First-principles data

Ti3RhSe6 (P-31m, No. 162) by r²SCAN → volume per atom 20 Å^3/atom
Sc2Ba3O5F2 (I4/mmm, No. 139) by HSE → calculated Eg^dir 5.79 eV, calculated band-gap energy (incl. SOC) 5.56 eV, crystal density 5.39 g/cm³, energy relative to competing phases -8 meV per atom
VFeLiO4 (Imma, No. 74), ion: Li, by: vacancy, directions: 1 by a learned potential (on structures that it relaxed and DFT didn't) → ML-potential V_Li hopping barrier E_mig for the easiest percolating pathway 0.19 eV
TiTh4N5 (110) surface (Immm, No. 71) by r²SCAN → WF 2.3 eV
Co2Ir5Ge (Amm2) by r²SCAN → total magnetic moment per atom 0.0 μB/atom
Al2ZnSiN4 (I-4, No. 82) by r²SCAN → volume per atom 10 Å^3/atom
RbTcO3 (Pm-3m) by r²SCAN+rVV10 → total magnetic moment per atom 0.0 μB/atom
Hg3TeSe2 (Cc, No. 9) by r²SCAN+rVV10 → crystal elongation from the Wulff construction 1.04, degree of flatness of the equilibrium particle shape 1.01, surface area fraction of the dominant form on the equilibrium crystal shape 29 %, surface energy weighted by Wulff facet area fractions 0.29 J/m2, ΔEf (5 nm particle) -0.129 eV/atom, sphericity Ψ of the equilibrium particle shape 0.91
La3Te3S (R3c, No. 161) by r²SCAN+rVV10 → bulk elastic modulus 57 GPa
KNaSbOF5 (P4212) by r²SCAN → volume per atom 16 Å^3/atom
ZrTa2 (P63/mmc) by r²SCAN → bulk elastic modulus 158 GPa
Ga16PtCa7Se16S16 (P2, No. 3) by GGA-PBEsol → rigidity modulus 21 GPa, modulus of elasticity 52 GPa
WLaB4 (010) surface (Pbam, No. 55) by r²SCAN+rVV10 → γ_surf 2.4 J/m2
TaNi (Pmma), (110) surface by r²SCAN → γ_surf 2.6 J/m2
BiIn2Te3 (P-3m1) by r²SCAN+rVV10 → crystal density 7.18 g/cm³, energy relative to competing phases 54 meV per atom, cohesive energy 2.85 eV/atom, N(EF) 0.43 per eV per atom
Te2Se (P6_3mc, No. 186), neutral Te vacancy (VTe), tellurium-rich environment by r²SCAN+rVV10 → E_f 0.8 eV
AlCuSi2As4 (211) surface (I-4, No. 82) by r²SCAN → γ_surf 0.9 J/m2
ZnIrSr2 (R3m, No. 160) by r²SCAN+rVV10 → rigidity modulus 11 GPa, modulus of elasticity 30 GPa
pyrochlore-type lanthanum zirconate, He at an interstitial site (He_i) by BEEF-vdW → ΔM_tot of the cell on adding one He atom 0.00 μB
KNaCuNbOTe3 (P21/c) by r²SCAN → total magnetic moment per atom 0.0 μB/atom
NiFeSi (Pnma, No. 62), spin-paired calculation by r²SCAN → volume per atom 10 Å^3/atom
NiMgLiK3As2S2 (P222_1, No. 17) by r²SCAN → total magnetic moment per atom 0.0 μB/atom
aluminum nitride (AlN) (Pm-3n, No. 223) by r²SCAN → crystal density 2.70 g/cm³, energy relative to competing phases 134 meV per atom, cohesive energy 5.69 eV/atom; vs experiment: AlN (P63mc): cohesive energy = 1113 kJ/mol (heats of formation); AlN (phase not stated): density = 3.26 g/cm³ (298 K, hexagonal)
Co2Ni7 (P-31m) by r²SCAN → formation energy 0.0 eV/atom
Ti3FeO8 (Immm, No. 71), element: O, face: (1 0 0) by r²SCAN+U → surface oxygen vacancy formation energy -0.73 eV
Ba4HfO6 (R-3c) by GGA-PBEsol → volume per atom 18 Å^3/atom
ordered CuGa0.5Al0.5O2 (P-3m1, No. 164) by r²SCAN, averaged at 300 K, over all directions → average effective mass of holes 3.19 m_e
NH6Mg3AlSi3O12 (P2_1, No. 4) by r²SCAN+U, scaled to measurement → photoluminescence (PL) emission energy of divalent manganese from r2SCAN with a Hubbard U correction 1.70 eV
ordered HfGe0.5Si1.5 (Pmmn, No. 59) by r²SCAN → volume per atom 17 Å^3/atom
In2HgO4 (Fd-3m, No. 227) by r²SCAN+rVV10 → crystal density 8.30 g/cm³, energy relative to competing phases 25 meV per atom, cohesive energy 3.96 eV/atom
Co2LuB2 (I4/mmm, No. 139) by r²SCAN → volume per atom 11 Å^3/atom
tetragonal calcium metasilicate perovskite (I4/mcm, No. 140) by r²SCAN, averaged at 300 K, over all directions → average effective mass of holes 1.34 m_e